Calculated properties

Q: What does r²SCAN+rVV10 give for a surface N atom (bonded to 3 Ga, and to C of the adsorbate; 0.1 Å below the adsorbate-free surface's top heavy atom) beside intact adsorbed W(CO)6 on clean GaN(10-10) slab (surface coverage 1.01 nm⁻²) (remark: at best metastable, as a reacted form is lower)?
A: The shortest bond length N-Ga is 1.96 Å, the longest bond length N-Ga is 2.00 Å and the bond length N-C (to the adsorbate) is 1.38 Å.